* zinc-blende SiGe, defect pair of a tin dopant on a germanium site and a fluorine interstitial, ordered alloy, charge +1, C1 symmetry (nearly Cs): PBEsol at r2SCAN's lattice (remark: the defect has a further local mode, which wasn't calculated) length of the F–Si bond at the defect center in a supercell of 64 lattice sites with single-k-point sampling 1.696 angstrom